First-principles data

HSE06 gives Ca2Ag2ZrSe4S [Cm] (in the unit cell of Sr2Ag2ZrSe4S) a calculated direct band gap of 1.558 eV.

M11 predicts that orthorhombic-I HfO2 [Pbca] (+3% shear strain between [001] and [010]) has a calculated direct band gap of 11.97 eV. In experiments on unstrained HfO2 (phase not stated), the smallest direct gap is 5.9 eV.

DD-RSH-CAM gives C10H4Br2N4S4 [P21/c] (at 3 GPa) a calculated direct band gap of 2.566 eV.

HSE06 predicts that SrAsH [R3m] (under biaxial strain of +0.75% in the (0001) plane) has a calculated direct band gap of 2.430 eV, a directionally averaged hole effective mass (harmonic mean) of 0.273 mₑ, a median of the optical transition energies of 5.300 eV, a strain energy of 0.517 meV atom⁻¹ and a mean in-plane normal stress in the tension-positive convention of 0.545 GPa.